First-principles data

Ge(100)-(2×1), with one H on each dimer atom, etch step (*Ge)2(*GeH)Ge• + SF4(g) → (*Ge)2(*GeH)GeF + SF3(g) (the dangling bond taking F from SF4), 1.28 nm² cell; transition-state theory on RPBE//r²SCAN+rVV10 (remark: r2SCAN+rVV10 missed its lab check on barriers; semilocal DFT tends to lower or remove radicals' barriers); log₁₀ of the barrier-crossing rate (s⁻¹ per free site) from the gas phase at 25 °C and 1 Torr -8.2; log₁₀ of the barrier-crossing rate (s⁻¹ per free site) from the gas phase at 250 °C and 1 Torr -3.9; log₁₀ of the barrier-crossing rate (s⁻¹ per free site) from the gas phase at 600 °C and 1 Torr -1.3